Q: What does r2SCAN+rVV10 give for β-tellurium monoiodide (space group C2/m)?
A: The net magnetic moment μ is 0.00 μB per atom.

Task: estimate the r2SCAN meta-GGA result for BaHf(AsO4)2 (space group C2/m).
Answer: net magnetic moment μ 0.00 μB per atom

Task: estimate the r2SCAN meta-GGA result for RbNa2 (space group Imma).
Answer: net magnetic moment μ 0.00 μB per atom

Task: estimate the DFT (PBEsol) result for AcOsN2 (space group P4/mmm).
Answer: net magnetic moment μ 0.00 μB per atom

Q: What does r2SCAN+rVV10 give for Y6Cu3I25 (space group Cm)?
A: The net magnetic moment μ is 0.00 μB per atom.

Task: estimate the r2SCAN meta-GGA result for ReTcP (space group Pnma).
Answer: net magnetic moment μ 0.00 μB per atom

Task: estimate the r2SCAN+rVV10 result for RbTlSe (space group P4/nmm).
Answer: net magnetic moment μ 0.00 μB per atom

Q: What does r2SCAN meta-GGA give for nickel disilicide (space group Fm-3m)?
A: The net magnetic moment μ is 0.00 μB per atom.

Task: estimate the r2SCAN meta-GGA result for YRh6Ge4 (space group P-6m2).
Answer: net magnetic moment μ 0.00 μB per atom

Q: What does DFT (PBE) give for CsCdAs (space group P213)?
A: The net magnetic moment μ is 0.00 μB per atom.

Q: What does DFT (PBEsol) give for MgIr2Si2 (space group I4/mmm)?
A: The net magnetic moment μ is 0.00 μB per atom.

Q: What does r2SCAN+rVV10 give for MgBeN (space group R-3m)?
A: The net magnetic moment μ is 0.00 μB per atom.

Task: estimate the r2SCAN meta-GGA result for Sc2H2S (space group P-3m1).
Answer: net magnetic moment μ 0.00 μB per atom

Q: What does r2SCAN meta-GGA give for PtBeZn (space group P4/nmm)?
A: The net magnetic moment μ is 0.00 μB per atom.

Q: What does r2SCAN+rVV10 give for Tb5O4I3Cl4 (space group R-3) (remark: 4f moments left out)?
A: The net magnetic moment μ is 0.00 μB per atom.

Task: estimate the r2SCAN+rVV10 result for ordered Zr0.5Ti0.5Te2 (space group P-3m1).
Answer: net magnetic moment μ 0.00 μB per atom